Calculated properties

NiPdSb [#216], Ge incorporated on the Sb sublattice (Ge_Sb), substituted fraction x = 1/8 by DFT-r2SCAN → DOS near EF (about ±0.4 eV) 0.637 states/eV per atom
mitrofanovite Pt₃Te₄, Fe incorporated on the Pt sublattice (Fe_Pt) (next to 3 Pt and 3 Te), substituted fraction x = 1/12 by DFT-PBEsol → DOS near EF (about ±0.4 eV) 0.407 states/eV per atom, spin polarization P close to the Fermi level -15.66 %, net spin magnetization integrated over the cell 2.474 Bohr magnetons, highest spin moment of any atom 2.430 Bohr magnetons
Bi₂KRbSn₂ [#156], Te incorporated on the Bi sublattice (Te_Bi) (site 2 of 2), substituted fraction x = 1/8 by rev-vdW-DF2 (remark: doubtful: it includes the strain energy of another functional's geometry) → ΔE_sub -0.32 eV
O₄SiSr₂ [#70] by MACE-MPA-0 (machine-learned potential) → average volume per atom 15.7 A^3/atom